Computed values

Crystal; Symmetry; Theory; Result
AlAs2Li; Pca21; r2SCANh; V/N 20.4 Å^3/atom
Ba6Mg23Si; Fm-3m; r2SCAN, at 300 K with vibrations; equilibrium volume at 300 K (r2SCAN + phonons) 30.52 Å^3/atom
Ga2InMg(100) surface; P4/mmm; r2SCAN; specific surface energy 0.57 J/m²
tangeite CaCuHO5V; -; HSE06; calculated smallest direct band-gap energy E_g,dir 3.82 eV